amorphous InGaZnO₄ with a low mass density of 5.24 g cm⁻³, H atom (neighbours Ga at 1.62 Å (which has 3 O), Zn at 1.81 Å (3 O); nearest O at 2.68 and 2.83 Å) at an O vacancy holding one H (charge 0; as H on metal; the missing O was bonded to 2 Ga and 1 Zn; nearest metals Zn at 1.8 Å, Ga at 2.0 Å, Ga at 2.8 Å, Ga at 3.7 Å and Ga at 4.0 Å) / r2SCAN meta-GGA (remark: a learned potential made the glass; this form is never the stable one in HSE06) / s-like net spin within the atom's PAW radius: 0.002 electrons
amorphous In-Ga-Zn-O (In:Ga:Zn = 2:3:1), O atom (neighbours Ga at 1.86 Å (which has 4 O), Ga at 1.87 Å (3 O), In at 2.35 Å (5 O); 3.45 Å from the defect) at an O vacancy holding one H (charge 0; as H on metal; the missing O was bonded to 3 In; nearest metals In at 2.0 Å, In at 2.1 Å, Ga at 2.4 Å, In at 2.6 Å and Ga at 3.1 Å) / HSE06 on r2SCAN geometries (remark: a learned potential made the glass; it may ionize in a larger cell; this form is never the stable one in HSE06) / s-like net spin within the atom's PAW radius: 0.006 electrons / p contribution to the atom's net spin in its projector augmented-wave (PAW) sphere: 0.091 electrons